DFT results

HSE06 + SOC gives cubic antiperovskite Ba3SnO an undoped conductivity σ divided by scattering time τ at 300 K of 1.4 ×10¹⁸ per Ω m s, an undoped conductivity σ divided by scattering time τ at 600 K of 4.4 ×10¹⁸ per Ω m s and an undoped conductivity σ divided by scattering time τ at 900 K of 7.6 ×10¹⁸ per Ω m s.